Simulation summary

Q: What does DFT (r2SCAN) give for Hf2Ti2Ru in R-3m (on the lattice of Ti2Nb2Ru)?
A: The frequency of the lowest Γ-point optical mode (negative values denote imaginary frequencies) is 119.7 cm^-1.